Calculated properties

According to B3LYP-D4/C-PCM, the third transition state in the aqueous cleavage of the Si-N bond of Si(SiH3)(NH2)2-NHSiH3 (a cluster model of silicon-rich nitride) by H3PO4 (3 further explicit waters, etchant at 1 mol/L, associative path; at this point: 3 H transfers) has a distance between the central Si and the leaving N of 1.804 Å and an abs(ν$_{imag}$) of 685 cm⁻¹. At the r2SCAN+rVV10 level, 1,2,4-triazole adsorbed on Si(100)-(2×1), with one H on each dimer atom (adsorbed without dissociation, 0.85/nm²) (remark: not checked against measurements) shows an E$_{ads}$ (negative for stable adsorption) of -0.28 eV.